Crystal & Space group & Method & E$_{form}$ [eV/atom] \\
\hline
monoclinic TaSbO$_{4}$ & C2/c & DFT (r2SCAN) & -2.42 \\
orthorhombic Cs$_{3}$H$_{2}$(SH) & Pmm2 & r2SCAN+rVV10 & -0.56 \\
tetragonal SmBiV$_{2}$O$_{8}$ & I$\bar{4}$m2 & DFT (r2SCAN) & -2.70 \\
KLaRu4P4 & P4/mmm & DFT (r2SCAN) & -0.96 \\
CaFe2Al2 & I4/mmm & DFT (r2SCAN) & 0.08 \\
trigonal lead metatantalate & P$\bar{3}$1m & r2SCAN+rVV10 & -2.77 \\
tetragonal KCuIn$_{2}$S$_{4}$ & I$\bar{4}$m2 & DFT (r2SCAN) & -0.89 \\
trigonal TiSnO$_{3}$ & P$\bar{3}$1m & r2SCAN+rVV10 & -2.56 \\